| Formula | Symmetry | System | Method | Result |
|---|---|---|---|---|
| InAlPSb | R3m | - | PBE | lattice constant a 4.314 Å; lattice constant c 21.00 Å; density 4.334 g/cm³; mean distance to the nearest neighbour 2.510 Å; mean distance from P to its 4 nearest neighbours 2.562 Å |
| LAH | No. 215 | (110) slab, slab thickness = 5.7 Å | AM05 | electron affinity 2.32 eV |